formula  space group  case  theory  remark  result
interstitial O near the interfaces of the HfO2/SiO2 stack on Si(001)  -  2.0 Å into the amorphous SiO2 from interface 2, the first interface of SiO2 with HfO2, bonded to 2 Hf + 1 Si at charge -2  HISS  one site in one model; shallow levels aren't counted; the defect moves or rebonds away from this site  stable charge across the gap of Si -2 e
diamond cubic silicon  -  calcium interstitial (Ca_i), charge 0, spin 1, about C3v symmetry, nucleus: Si with 4 Si at 2.35 to 2.36 Å, 5.99 Å from the atom with the most spin, mean of 3 alike  DD-PBE0 on HSE06 geometries  probably depends on the cell's size  net spin on the atom (in its Voronoi cell) 0.008 electrons
atomic H adsorbed on Al/Ir-terminated IrAl(110) precovered with 7.8 Cl per nm²  -  1.02 nm² cell  r²SCAN+rVV10//rev-vdW-DF2  the same calculation in rev-vdW-DF2 missed its lab check on clean surfaces  formation energy (against H2(g)) -0.48 eV; change in adsorption energy from the clean surface (positive if weaker) 0.25 eV
amorphous phase of In-Ga-Zn-O with 1:2:1 cation stoichiometry  -  O atom (bonded to 1 In, 1 Ga and 1 Zn at 1.81 to 2.14 Å), pristine, quenched model 7  LAK on r²SCAN geometries  such values missed their lab check; a learned potential made the glass  quadrupole coupling C_Q of ¹⁷O 4.90 MHz
ZnInGaO4 (indium gallium zinc oxide)  R3m  substitutional antimony impurity at the indium site (SbIn), modeled as ordered, q = +2 defects at 1E20/cm³, no phonon scattering by electrons or holes  PBEsol (partly with r²SCAN force constants) + T-matrix and Boltzmann transport  the same calculation in r2SCAN missed its lab check on dopants that give free carriers; the real, disordered material conducts heat much less well  mean phonon-defect scattering rate from the mass change alone (1 THz) 0.0011 ns⁻¹; mean phonon-defect scattering rate from the mass change alone (3 THz) 0.70 ns⁻¹
bare Cu(100)  -  F atom (bonded to 2 Cu of the surface; one of 2 alike) of reacted NF3 (split into FN (on Cu) and 2 × F (on Cu)), coverage 0.99 per nm²  RPBE ΔSCF on r²SCAN+rVV10 geometries  its lab check passed, but had no case like this; other products may be lower  core-level F 1s binding energy (from the Fermi level, calibrated to one measured line) 682.82 eV
cluster of 5 indium atoms on a silanized, (101)-oriented α-cristobalite SiO2 substrate with 2.4 trimethylsilyloxy and 2.4 OH groups per square nanometre  -  prior to any reaction with the substrate  r²SCAN+rVV10  this method missed its lab check; may include a change of the surface itself; an atom lies within the surface; rests on an intact structure that is metastable against reacting with the surface; the flat form may be barely stable, or a saddle  energy of the heaped or upright form less the flat-lying form -0.41 eV
Ce_Mg-doped MgZnO2 (Pmc21) at 6.25% site fraction, 1.3×10²¹ Ce/cm³  -  chemically ordered alloy, periodic neutral impurities, r2SCAN lattice of the undoped host, spin-orbit coupling neglected  LAK on r²SCAN geometries  the same calculation in HSE06 missed its lab check  calculated change in the band gap on doping (between the host-like band edges) 0.044 eV
sapphire (alumina)  -  yttrium–calcium defect pair (YAl–CaAl), charge 0, spin 1/2, about C1 symmetry, nucleus: O with 2 Al at 1.84 to 1.91 Å, 1 Y at 2.10 Å and 1 Ca at 2.23 Å, 2.26 Å from the atom with the most spin  HSE06 hybrid DFT  the sign means little, as η is near 1  quadrupole coupling eQVzz/h of ¹⁷O 4.76 MHz; field-gradient asymmetry η 0.93
diamond-cubic germanium  Fd-3m  nitrogen–carbon defect pair (NGe–CGe), at the measured lattice, charge 0, spin 1/2, about C3v symmetry, nucleus: Ge with 4 Ge at 2.45 Å, 5.78 Å from the atom with the most spin, mean of 3 alike  HSE06 hybrid DFT  the isotropic part lacks core polarization  principal ⁷³Ge hyperfine value (smallest in size) -2.05 MHz; principal ⁷³Ge hyperfine value (middle in size) -2.30 MHz; principal ⁷³Ge hyperfine value (largest in size) -4.93 MHz
amorphous phase of In-Ga-Zn-O with 1:3:2 cation stoichiometry  -  O atom (bonded to 1 In, 2 Ga and 1 Zn at 1.98 to 2.23 Å), pristine, quenched model 8  LAK on r²SCAN geometries  such values missed their lab check; a learned potential made the glass  quadrupole coupling C_Q of ¹⁷O 2.20 MHz
amorphous phase of In-Ga-Zn-O with 1:4:1 cation stoichiometry  -  O atom (bonded to 3 Ga at 1.80 to 1.93 Å), pristine, quenched model 7  r²SCAN with semicore states  such values missed their lab check; a learned potential made the glass  quadrupole coupling C_Q of ¹⁷O 5.40 MHz